DFT results

Calculations on In2NP in P3m1 with PBE yield a lattice constant a of 3.879 Å, a lattice constant c of 6.444 Å, a density of 5.432 g/cm³, a mean distance to the nearest neighbour of 2.296 Å and a shortest distance between two atoms of 2.192 Å.
Calculations on rutile GeO2 in P42/mnm with PBE yield a lattice constant a of 4.470 Å, a lattice constant c of 2.894 Å, a density of 6.009 g/cm³, a mean distance to the nearest neighbour of 1.892 Å and a shortest distance between two atoms of 1.892 Å. Experimentally, it has a = 4.39, c = 2.86 Å (rutile) and a density of 6.239 g/cm³ (α, tetragonal, 293 K).
With PBE, we obtain for lanthanum copper oxysulfide in P-6m2 a lattice constant a of 4.015 Å, a lattice constant c of 5.881 Å, a density of 5.065 g/cm³, a mean distance to the nearest neighbour of 2.318 Å and a shortest distance between two atoms of 2.318 Å. Experimentally, LaCuOS (P4/nmm) has a density of 6.14 g/cm³ (measured density).
With PBEsol, we obtain for SnS2 in Fdd2 a lattice constant a of 8.106 Å, a lattice constant b of 8.109 Å, a lattice constant c of 10.04 Å, a density of 3.678 g/cm³, a mean distance to the nearest neighbour of 2.411 Å and a mean distance from S to its 2 nearest neighbours of 2.411 Å. When SnS2 (α) is measured, the density is 4.5 g/cm³.